Computed values

Task: estimate the HSE06 on r2SCAN geometries result for a Ga atom (neighbours O at 1.81, 1.83, 1.86 and 1.87 Å; nearest metal Zn at 3.13 Å; 6.2 Å from the defect) at an O vacancy holding one H (charge 0; as H on metal; the missing O was bonded to 2 Ga and 1 Zn; nearest metals Ga at 1.8 Å, Ga at 1.8 Å, Zn at 2.2 Å, Ga at 3.0 Å and Zn at 3.1 Å) in a-Ga-Zn-O (cation ratio Ga:Zn = 2:1) (remark: not checked against measurements; a learned potential made the glass; this method's Ga and In couplings were 30 to 70% too small in two measured radicals; the isotropic part lacks core polarization; this form is never the stable one in HSE06).
Answer: A_iso(⁶⁹Ga) 39.8 MHz, ⁶⁹Ga hyperfine tensor principal component with the smallest absolute value 38.2 MHz, intermediate-magnitude principal value of the ⁶⁹Ga hyperfine tensor 38.5 MHz and principal ⁶⁹Ga HFCC (largest in magnitude) 42.7 MHz

Task: estimate the HSE06 on r2SCAN geometries result for a Ga atom (neighbours O at 1.84, 1.87 and 1.98 Å; nearest metal Zn at 2.62 Å; 2.44 Å from the defect) with the most spin in its sphere at an O vacancy holding one H (charge 0; as H on metal; the missing O was bonded to 3 In; nearest metals In at 2.0 Å, In at 2.1 Å, Ga at 2.4 Å, In at 2.6 Å and Ga at 3.1 Å) in amorphous In-Ga-Zn oxide (In:Ga:Zn = 2:3:1) (remark: not checked against measurements; a learned potential made the glass; it may ionize in a larger cell; this method's Ga and In couplings were 30 to 70% too small in two measured radicals; the isotropic part lacks core polarization; this form is never the stable one in HSE06).
Answer: A_iso(⁶⁹Ga) 2889 MHz, ⁶⁹Ga hyperfine tensor principal component with the smallest absolute value 2810 MHz, intermediate-magnitude principal value of the ⁶⁹Ga hyperfine tensor 2814 MHz and principal ⁶⁹Ga HFCC (largest in magnitude) 3044 MHz

Q: What does r2SCAN give for a Ga atom (neighbours O at 1.82, 1.83, 1.86 and 1.87 Å; nearest metal Ga at 3.16 Å; 3.92 Å from the defect) at an O vacancy holding one H (charge 0; as H on metal; the missing O was bonded to 3 In and 1 Ga; nearest metals Ga at 1.7 Å, In at 2.2 Å, In at 2.7 Å, In at 2.8 Å and Ga at 3.5 Å) in amorphous In-Ga oxide (In:Ga = 1:1) (remark: not checked against measurements; a learned potential made the glass; this method's Ga and In couplings were 30 to 70% too small in two measured radicals; the isotropic part lacks core polarization; this form is never the stable one in HSE06)?
A: The A_iso(⁶⁹Ga) is 109 MHz, the ⁶⁹Ga hyperfine tensor principal component with the smallest absolute value is 105 MHz, the intermediate-magnitude principal value of the ⁶⁹Ga hyperfine tensor is 105 MHz and the principal ⁶⁹Ga HFCC (largest in magnitude) is 118 MHz.

Q: What does LAK on r2SCAN geometries give for a Ga atom (neighbours O at 1.84, 1.88, 1.88 and 1.93 Å; nearest metal Ga at 2.85 Å; 2.32 Å from the defect) at an O vacancy holding one H (charge 0; as H on metal; the missing O was bonded to 1 In and 2 Ga; nearest metals Ga at 1.8 Å, Ga at 2.3 Å, Ga at 3.1 Å, In at 3.4 Å and Ga at 3.5 Å) in amorphous 1:2:1 indium-gallium-zinc oxide (remark: not checked against measurements; a learned potential made the glass; the isotropic part lacks core polarization; this form is never the stable one in HSE06)?
A: The A_iso(⁶⁹Ga) is 51.0 MHz, the ⁶⁹Ga hyperfine tensor principal component with the smallest absolute value is 48.4 MHz, the intermediate-magnitude principal value of the ⁶⁹Ga hyperfine tensor is 49.3 MHz and the principal ⁶⁹Ga HFCC (largest in magnitude) is 55.3 MHz.

Task: estimate the LAK on r2SCAN geometries result for a Ga atom (neighbours O at 1.80, 1.93 and 1.97 Å; nearest metal Ga at 2.90 Å; 1.71 Å from the defect) with the most spin in its sphere at an O vacancy with one H 2.4 Å away (charge 0; as H on metal; the missing O was bonded to 2 In and 1 Ga; the metals nearest to the vacant site are Ga at 1.7 Å, In at 2.0 Å, In at 2.6 Å, In at 3.1 Å and Ga at 3.5 Å) in a-In-Ga-O (cation ratio In:Ga = 1:2) (remark: not checked against measurements; a learned potential made the glass; the isotropic part lacks core polarization; this form is never the stable one in HSE06).
Answer: A_iso(⁶⁹Ga) 3509 MHz, ⁶⁹Ga hyperfine tensor principal component with the smallest absolute value 3427 MHz, intermediate-magnitude principal value of the ⁶⁹Ga hyperfine tensor 3428 MHz and principal ⁶⁹Ga HFCC (largest in magnitude) 3672 MHz

Task: estimate the r2SCAN result for a Ga atom (neighbours O at 1.85, 1.87 and 1.87 Å; nearest metal Ga at 2.66 Å; 1.19 Å from the defect) with the most spin in its sphere at an O vacancy with one H 3.0 Å away (charge 0; as H on metal; the missing O was bonded to 3 Ga; the metals nearest to the vacant site are Ga at 1.2 Å, Ga at 1.8 Å, Ga at 2.5 Å, Ga at 3.1 Å and Ga at 3.2 Å) in amorphous Ga2O3 (remark: not checked against measurements; a learned potential made the glass; this method's Ga and In couplings were 30 to 70% too small in two measured radicals; the isotropic part lacks core polarization; this form is never the stable one in HSE06).
Answer: A_iso(⁶⁹Ga) 2298 MHz, ⁶⁹Ga hyperfine tensor principal component with the smallest absolute value 2216 MHz, intermediate-magnitude principal value of the ⁶⁹Ga hyperfine tensor 2218 MHz and principal ⁶⁹Ga HFCC (largest in magnitude) 2460 MHz

Task: estimate the LAK on r2SCAN geometries result for a Ga atom (neighbours O at 1.85, 1.87 and 1.89 Å; nearest metal Zn at 2.87 Å; 1.76 Å from the defect) with the most spin in its sphere at an O vacancy with one H 2.5 Å away (charge 0; as H on metal; the missing O was bonded to 1 In, 1 Ga and 2 Zn; the metals nearest to the vacant site are Ga at 1.8 Å, Zn at 2.1 Å, In at 2.4 Å, Zn at 2.5 Å and Ga at 3.3 Å) in amorphous 1:1:4 indium-gallium-zinc oxide (remark: not checked against measurements; a learned potential made the glass; the isotropic part lacks core polarization; this form is never the stable one in HSE06).
Answer: A_iso(⁶⁹Ga) 1797 MHz, ⁶⁹Ga hyperfine tensor principal component with the smallest absolute value 1723 MHz, intermediate-magnitude principal value of the ⁶⁹Ga hyperfine tensor 1724 MHz and principal ⁶⁹Ga HFCC (largest in magnitude) 1945 MHz